triclinic Ta2Mo16H3Te24(100) surface [No. 2] by r²SCAN -> E_surf 0.3 J/m²
cubic YNi4Sn(331) surface [No. 216], no spin by r²SCAN -> E_surf 1.6 J/m²